DFT results

The (1 1 0) surface of tetragonal TiCoNiCu (space group #99) (4.2 Å film) was studied in DFT-PBEsol (remark: doubtful), where its spin polarisation near the Fermi level equals -22.10 % and its largest spin moment on one atom equals 0.279 μB.

Within HSE12, neutral cobalt on the silver site (site 2 of 2) in monoclinic Co3Ag2Cu3 (space group #8) (24-atom cell) (remark: doubtful: the cells may be in different spin or electronic states, so their differences needn't come from the stated change) is found to have a spin polarisation near the Fermi level of -16.37 %, a net spin moment of the cell of 20.03 μB and a largest spin moment on one atom of 2.242 μB.

Indium replacing manganese in Heusler MnCo2Si (1 in 8) was studied in DFT-PBEsol (remark: doubtful: the average over energy may be far from the value at the Fermi level itself, and can even change the other way), where its spin polarisation near the Fermi level equals 53.99 %.

The (1 0 0) surface of monoclinic CsVS2 (space group #15) (10.2 Å film) was studied in MS1 (remark: doubtful), where its spin polarisation near the Fermi level equals 13.22 %.

The (0 1 0) surface of orthorhombic MgMnZn6 (space group #38) (4.1 Å film) was studied in AM05 (remark: doubtful), where its spin polarisation near the Fermi level equals -1.28 %.

Sulfur replacing carbon in orthorhombic PuNiC2 (space group #38) (25% S) was studied in TM, where its spin polarisation near the Fermi level equals 77.24 %, its net spin moment of the cell equals 9.909 μB and its largest spin moment on one atom equals 4.855 μB.

Within DFT-r2SCAN, the (0 0 1) surface of tetragonal CrAg8 (space group #139) (6.1 Å film) is found to have a spin polarisation near the Fermi level of 16.00 % and a largest spin moment on one atom of 4.308 μB.

Within HISS, nickel replacing palladium (site 3 of 3) in rhombohedral Pt3Pd5 (space group #166) (1 in 20) is found to have a spin polarisation near the Fermi level of -60.82 %, a net spin moment of the cell of 16.91 μB and a largest spin moment on one atom of 1.556 μB.

The (10-11) surface of rhombohedral Co2Al3 (space group #166) (4.7 Å film) was studied in DFT-PBEsol (remark: doubtful), where its spin polarisation near the Fermi level equals -30.88 %.

Within DFT-r2SCAN, copper replacing manganese (site 3 of 3) in tetragonal La2Mn3RhP4 (space group #115) (1 in 9) is found to have a spin polarisation near the Fermi level of -3.05 % and a largest spin moment on one atom of 3.517 μB.

V substituting for Ti in TiPd2Zn (space group I4/mmm) (1 in 8) was studied in r2SCAN+rVV10, where its spin polarisation near the Fermi level equals 7.37 %, its net spin moment of the cell equals 2.094 μB and its largest spin moment on one atom equals 2.135 μB.

Within DFT-PBEsol, η-Ti4Ni2O (remark: doubtful: the cells may be in different spin or electronic states, so their differences needn't come from the stated change) is found to have a spin polarisation near the Fermi level of 1.64 % and a largest spin moment on one atom of 0.052 μB.